{"formula": "orthorhombic Li₄IBrCl₂", "sg": "No. 31", "xc": "r2SCAN+rVV10 shifted to the HSE06 gap", "direct absorption onset at α = 1 μm⁻¹ [eV]": 6.09, "computed offset of the absorption onset above the band gap [eV]": 0.22, "direct absorption onset at α = 10 μm⁻¹ [eV]": 6.79, "direct absorption coefficient at 589 nm [per μm]": 0.00, "ideal solar conversion efficiency of a 0.5 micron thick PV cell without phonon-assisted absorption [%]": 0.0}